crystal & symmetry & system & functional & remark & result \\
\hline
LaPtIn3 & Fmm2 & - & HSEsol & - & calculated energy gap 0.00 eV \\
monoclinic Sn$_2$Si$_5$Ge & Pm, monoclinic & - & r²SCAN & doubtful: the gap is so narrow that the bands may be inverted & m$_e$* 0.24 mₑ \\
monoclinic InAl$_2$BNP$_3$ & Cm, monoclinic & - & r²SCAN & - & E$_{form}$ -0.42 eV/atom \\
HfPdCoSi2 & I-4m2 & - & GGA-PBEsol & - & electrical resistivity at 300 K 20.9 μΩ-cm \\
Te & P3121 & - & PET-OMat-S (machine-learned potential) & - & lowest zone-centre optic mode frequency (negative when imaginary) 77.98 cm^-1 \\
rhombohedral BiNa$_2$KBr$_6$ & R3, rhombohedral & -0.8% biaxial strain in the (0001) plane & GGA-PBEsol & without LO-TO splitting & highest Γ-point phonon frequency 167 cm^-1 \\
rhombohedral NbLu$_2$KO$_6$ & R3, rhombohedral & - & HSE & without LO-TO splitting & highest Γ-point phonon frequency 712 cm^-1 \\
Pt2Cu3 & C2/m & - & SG4 & - & near-Fermi-level density of states (DOS, window half-width ≈ 0.2 eV) 0.569 states/eV per atom \\
orthorhombic In$_2$SMoO$_8$ & Cmmm, orthorhombic & - & r2SCAN+D3(BJ) & - & E$_{form}$ -1.49 eV/atom \\
Ta2VSi2 & P4/mbm & - & GGA-PBEsol & - & stiffness matrix element C33 320.5 GPa; stiffness matrix element C44 164.0 GPa; ν$_H$ 0.250; longitudinal wave velocity of the polycrystalline aggregate 6.070 km/s; transverse sound velocity v$_t$ of the polycrystalline aggregate 3.505 km/s; Debye temperature Θ$_D$ from the average sound velocity 473.5 K \\
rhombohedral SnPdSe$_2$ & R$\bar{3}$m, rhombohedral & - & SG4 & - & near-Fermi-level density of states (DOS, window half-width ≈ 0.2 eV) 0.568 states/eV per atom; mean magnitude of the group velocity on the Fermi surface 7.141 10⁵ m/s \\
NaNbO2 & P63/mmc & - & PBEsol0 & - & calculated energy gap 2.90 eV \\